Computed values

rev-vdW-DF2//r²SCAN+rVV10 gives H2 adsorbed on amorphous HfO2 with 6.7 OH per nm², carrying the product of O-H* + Ru(C6H6)(chd) → O-Ru(C6H6)(chd·H)* (1.19 nm² cell) (remark: not checked against measurements; one patch of a glass that a learned potential made) an energy of molecular adsorption, with negative values meaning bound of -0.13 eV.
r²SCAN+rVV10 predicts that HfCl4 adsorbed on a full inhibitor layer of (dimethylamino)trimethylsilane (bound by SiMe3(NMe2) → SiC3H9* + C2H6N*; 1.2 per nm²) on W(110), with half a layer of O in threefold hollows (2×1) (1.70 nm² cell) (remark: not checked against measurements) has an energy of molecular adsorption, with negative values meaning bound of -1.77 eV.
rev-vdW-DF2//r²SCAN+rVV10 predicts that bis(ethylcyclopentadienyl)ruthenium adsorbed on a full inhibitor layer of CF3C2H4SH (bound by CF3C2H4SH → C3H4SF3* + ½ H2; 5.6 per nm²), less one molecule per cell, on bare TiN(100) slab (slab cell with a surface area of 1.78 nm²) (remark: not checked against measurements) has an energy of molecular adsorption, with negative values meaning bound of -0.61 eV.